compound  system  method  remark  result
amorphous Al2O3 on an amorphous InGaZn4O7 substrate  C on O's site with added H (charge +3; 1.8 Å into the amorphous InGaZn4O7 from the interface; nearest its centre are C at 0.6 Å, H at 0.6 Å and O at 1.5 Å) in a stack  PBEsol on HSE06 geometries  atoms' shifts narrowly missed their lab check; one small model of the interface; includes a wider rearrangement of the stack; a lower structure may be missing  initial-state O 1s binding-energy shift caused by the defect (mean over 2 atoms 3.5 Å from the defect's centre, the 2nd highest in value of 3 sorts there) 0.41 eV; initial-state O 1s binding-energy shift caused by the defect (one atom 3.5 Å from the defect's centre, the highest in value of 3 sorts there) 0.77 eV; initial-state Zn 2p binding-energy shift caused by the defect (one atom 3.5 Å from the defect's centre) 0.87 eV; initial-state O 1s binding-energy shift caused by the defect (one atom 4.1 Å from the defect's centre) 2.49 eV
TiN(001)/m-HfO2(010)/TiN(001) (+3.7 O/nm²)  Ti on Hf's site (3.2 Å into the monoclinic HfO2(010) from the electrode's outer plane; nearest its centre are Ti at 0.0 Å, O at 1.8 Å and O at 1.9 Å) in a stack  PBEsol on r2SCAN geometries  atoms' shifts narrowly missed their lab check; one small model of the interface  initial-state O 1s binding-energy shift caused by the defect (one atom 1.8 Å from the defect's centre) 0.20 eV; initial-state O 1s binding-energy shift caused by the defect (one atom 1.9 Å from the defect's centre, the lower in value of 2 sorts there) 0.19 eV; initial-state O 1s binding-energy shift caused by the defect (one atom 1.9 Å from the defect's centre, the higher in value of 2 sorts there) 0.33 eV; initial-state O 1s binding-energy shift caused by the defect (one atom 2.0 Å from the defect's centre) 0.09 eV; initial-state O 1s binding-energy shift caused by the defect (one atom 2.1 Å from the defect's centre) -0.03 eV; initial-state O 1s binding-energy shift caused by the defect (one atom 2.6 Å from the defect's centre) -0.28 eV
monoclinic HfO2(001) on amorphous SiO2  interstitial Hf (charge +4; 1.4 Å into the amorphous SiO2 from the interface; nearest its centre are Hf at 0.0 Å, O at 1.9 Å and O at 2.0 Å) in a stack  PBEsol on HSE06 geometries  atoms' shifts narrowly missed their lab check; one small model of the interface; includes a wider rearrangement of the stack; atoms move off their sites  initial-state O 1s binding-energy shift caused by the defect (one atom 3.7 Å from the defect's centre) 1.14 eV; initial-state O 1s binding-energy shift caused by the defect (one atom 3.8 Å from the defect's centre) 1.32 eV; initial-state O 1s binding-energy shift caused by the defect (one atom 3.9 Å from the defect's centre, the lower in value of 2 sorts there) 0.67 eV; initial-state O 1s binding-energy shift caused by the defect (one atom 3.9 Å from the defect's centre, the higher in value of 2 sorts there) 0.96 eV
4H-SiC/SiO2 heterostructure formed on the polar faces (model no. 4)  regular C-C bond with added H (charge 0; spin moment 1 μB; 1.0 Å into the 4H-SiC from the interface at the Si face (0001) of 4H-SiC; nearest its centre are C at 0.7 Å, C at 1.2 Å and H at 1.3 Å) in a stack  PBEsol on HSE06 geometries  atoms' shifts narrowly missed their lab check; one small model of the interface; the passivant doesn't stay bonded at the defect; the named bond stays whole, and another breaks  initial-state O 1s binding-energy shift caused by the defect (one atom 4.0 Å from the defect's centre) 0.00 eV
SiO2/Si(111)  interstitial H (charge -1; 0.6 Å into the amorphous SiO2 from the interface; nearest its centre are H at 0.0 Å, Si at 1.5 Å and O at 2.3 Å) in a stack  PBEsol on HSE06 geometries  atoms' shifts narrowly missed their lab check; one small model of the interface; a lower structure may be missing  initial-state O 1s binding-energy shift caused by the defect (one atom 3.6 Å from the defect's centre) -0.25 eV; initial-state Si 2p binding-energy shift caused by the defect (one atom 3.7 Å from the defect's centre, the lower in value of 2 sorts there) -0.63 eV; initial-state Si 2p binding-energy shift caused by the defect (one atom 3.7 Å from the defect's centre, the higher in value of 2 sorts there) -0.31 eV; initial-state O 1s binding-energy shift caused by the defect (one atom 3.8 Å from the defect's centre) -0.31 eV
a-SiO2-coated a-InGaZnO4 (model structure 2)  interstitial H (charge +1; 5.0 Å into the amorphous InGaZnO4 from the interface; nearest its centre are H at 0.0 Å, O at 1.0 Å and O at 2.0 Å) in a stack  PBEsol on HSE06 geometries  atoms' shifts narrowly missed their lab check; one small model of the interface; includes a wider rearrangement of the stack  initial-state O 1s binding-energy shift caused by the defect (mean over 2 atoms 3.2 Å from the defect's centre) 0.20 eV; initial-state Ga 2p binding-energy shift caused by the defect (one atom 3.2 Å from the defect's centre) 0.13 eV
Si4O5N2/Si(001)  interstitial H (charge -1; 4.2 Å into the amorphous Si4O5N2 from the interface; nearest its centre are H at 0.0 Å, Si at 1.5 Å and H at 1.6 Å) in a stack  PBEsol on HSE06 geometries  atoms' shifts narrowly missed their lab check; one small model of the interface  initial-state O 1s binding-energy shift caused by the defect (one atom 3.5 Å from the defect's centre) -0.31 eV; initial-state O 1s binding-energy shift caused by the defect (one atom 3.6 Å from the defect's centre) -0.59 eV; initial-state Si 2p binding-energy shift caused by the defect (mean over 2 atoms 3.7 Å from the defect's centre) -1.14 eV; initial-state Si 2p binding-energy shift caused by the defect (one atom 3.9 Å from the defect's centre) -0.54 eV; initial-state Si 2p binding-energy shift caused by the defect (one atom 4.2 Å from the defect's centre) -0.78 eV; initial-state N 1s binding-energy shift caused by the defect (one atom 4.2 Å from the defect's centre) -0.54 eV
amorphous HfO2 on an amorphous InGaZnO4 substrate  O vacancy with added 2 F (charge 0; 0.8 Å into the amorphous HfO2 from the interface; nearest its centre are O at 0.8 Å, Hf at 1.8 Å and F at 1.8 Å) in a stack  PBEsol on HSE06 geometries  atoms' shifts narrowly missed their lab check; one small model of the interface; includes a wider rearrangement of the stack; atoms move off their sites  initial-state O 1s binding-energy shift caused by the defect (one atom 5.4 Å from the defect's centre) -0.25 eV
amorphous Al2O3 on an amorphous SiO2 substrate  interstitial H (charge -1; 0.3 Å into the amorphous SiO2 from the interface; nearest its centre are H at 0.0 Å, Al at 1.6 Å and Al at 2.0 Å) in a stack  PBEsol on HSE06 geometries  atoms' shifts narrowly missed their lab check; one small model of the interface; includes a wider rearrangement of the stack; atoms move off their sites  initial-state O 1s binding-energy shift caused by the defect (one atom 2.7 Å from the defect's centre, the higher in value of 2 sorts there) -0.40 eV; initial-state Al 2p binding-energy shift caused by the defect (one atom 2.7 Å from the defect's centre) -0.40 eV; initial-state O 1s binding-energy shift caused by the defect (one atom 2.8 Å from the defect's centre, the lower in value of 2 sorts there) -0.91 eV; initial-state O 1s binding-energy shift caused by the defect (one atom 2.8 Å from the defect's centre, the higher in value of 2 sorts there) -0.60 eV; initial-state O 1s binding-energy shift caused by the defect (one atom 3.2 Å from the defect's centre) -0.38 eV; initial-state Al 2p binding-energy shift caused by the defect (one atom 3.2 Å from the defect's centre) -0.75 eV
amorphous ZrO2 on an amorphous Al2O3 substrate  O vacancy (charge 0; 0.6 Å into the amorphous ZrO2 from the interface; nearest its centre are Al at 1.8 Å, Zr at 2.0 Å and Zr at 2.2 Å) in a stack  PBEsol on HSE06 geometries  atoms' shifts narrowly missed their lab check; one small model of the interface  initial-state O 1s binding-energy shift caused by the defect (mean over 2 atoms 3.7 Å from the defect's centre) 0.02 eV; initial-state Al 2p binding-energy shift caused by the defect (one atom 3.9 Å from the defect's centre) 0.07 eV
interface model of orthorhombic Hf0.5Zr0.5O2(100) on a-SiO2  O vacancy (charge +2; 5.7 Å into the orthorhombic Hf0.5Zr0.5O2 from the interface; nearest its centre are O at 0.3 Å, Hf at 2.0 Å and Zr at 2.2 Å) in a stack  PBEsol on HSE06 geometries  atoms' shifts narrowly missed their lab check; one small model of the interface; the alloy is an ordered stand-in; atoms move off their sites; the defect has rebonded away from its first site  initial-state O 1s binding-energy shift caused by the defect (one atom 0.3 Å from the defect's centre) 0.98 eV; initial-state Hf 4f binding-energy shift caused by the defect (one atom 2.0 Å from the defect's centre) 0.34 eV; initial-state Zr 3d binding-energy shift caused by the defect (one atom 2.2 Å from the defect's centre) 0.37 eV; initial-state Hf 4f binding-energy shift caused by the defect (one atom 2.2 Å from the defect's centre) 0.39 eV; initial-state O 1s binding-energy shift caused by the defect (mean over 2 atoms 2.6 Å from the defect's centre) 0.32 eV; initial-state O 1s binding-energy shift caused by the defect (mean over 2 atoms 2.8 Å from the defect's centre, the lower in value of 2 sorts there) 0.22 eV
amorphous Al2O3 on amorphous In3GaZn2O8  O vacancy (charge +2; 4.2 Å into the amorphous Al2O3 from the interface; nearest its centre are O at 1.9 Å, Al at 2.1 Å and Al at 2.3 Å) in a stack  PBEsol on HSE06 geometries  atoms' shifts narrowly missed their lab check; one small model of the interface; includes a wider rearrangement of the stack  initial-state O 1s binding-energy shift caused by the defect (one atom 2.7 Å from the defect's centre) 0.16 eV; initial-state O 1s binding-energy shift caused by the defect (one atom 2.8 Å from the defect's centre, the lower in value of 2 sorts there) -0.20 eV; initial-state O 1s binding-energy shift caused by the defect (one atom 2.8 Å from the defect's centre, the higher in value of 2 sorts there) 0.24 eV; initial-state O 1s binding-energy shift caused by the defect (one atom 2.9 Å from the defect's centre) 0.28 eV; initial-state O 1s binding-energy shift caused by the defect (one atom 3.0 Å from the defect's centre) 0.41 eV; initial-state Al 2p binding-energy shift caused by the defect (one atom 3.0 Å from the defect's centre) -0.24 eV
Al2O3 (amorphous) on Ga2O3(-201) (β phase)  O vacancy (charge +2; 5.4 Å into the amorphous Al2O3 from the interface; nearest its centre are Al at 2.5 Å, O at 2.6 Å and O at 2.6 Å) in a stack  PBEsol on HSE06 geometries  atoms' shifts narrowly missed their lab check; one small model of the interface; the glass has partly ordered; includes a wider rearrangement of the stack; atoms move off their sites  initial-state O 1s binding-energy shift caused by the defect (one atom 3.3 Å from the defect's centre) 0.08 eV; initial-state Al 2p binding-energy shift caused by the defect (one atom 3.5 Å from the defect's centre, the 3rd highest in value of 3 sorts there) 0.26 eV; initial-state Al 2p binding-energy shift caused by the defect (one atom 3.5 Å from the defect's centre, the 2nd highest in value of 3 sorts there) 0.38 eV; initial-state Al 2p binding-energy shift caused by the defect (one atom 3.5 Å from the defect's centre, the highest in value of 3 sorts there) 0.52 eV; initial-state O 1s binding-energy shift caused by the defect (one atom 3.5 Å from the defect's centre) 0.43 eV
amorphous Al2O3 on an amorphous InGaZnO4 substrate  O vacancy with added N (charge +2; spin moment 1 μB; 2.6 Å into the amorphous InGaZnO4 from the interface; nearest its centre are N at 0.0 Å, O at 1.3 Å and Ga at 1.9 Å) in a stack  PBEsol on HSE06 geometries  atoms' shifts narrowly missed their lab check; one small model of the interface; includes a wider rearrangement of the stack; atoms move off their sites  initial-state O 1s binding-energy shift caused by the defect (one atom 1.3 Å from the defect's centre) 2.51 eV; initial-state Ga 2p binding-energy shift caused by the defect (one atom 1.9 Å from the defect's centre) 0.35 eV; initial-state In 3d binding-energy shift caused by the defect (one atom 2.2 Å from the defect's centre) -0.04 eV; initial-state In 3d binding-energy shift caused by the defect (one atom 2.7 Å from the defect's centre) 0.59 eV; initial-state O 1s binding-energy shift caused by the defect (one atom 2.8 Å from the defect's centre) -0.11 eV; initial-state O 1s binding-energy shift caused by the defect (one atom 2.9 Å from the defect's centre, the lower in value of 2 sorts there) 0.12 eV